First-principles data

PBEsol predicts that HfGeO4 (space group P-421m) (remark: doubtful: two programs disagree under PBEsol) has a direction-averaged lattice contribution to the thermal conductivity at 300 K of 8.728 W/mK, an in-plane (⊥ c) lattice thermal conductivity at 300 K of 8.192 W/mK, a lattice thermal conductivity parallel to c (300 K) of 9.800 W/mK and a mean κ_lat of the monoisotopic crystal at T = 300 K of 8.792 W/mK.

PBEsol gives cubic trivanadium silicide (+1.6% uniaxial strain along [111]) an electronic density of states near the Fermi level (within about 0.2 eV) of 1.487 states/eV per atom, an energy difference ΔE with respect to the unstrained lattice of 1.208 meV per atom and a uniaxial stress σ (positive in tension) of 2.662 GPa.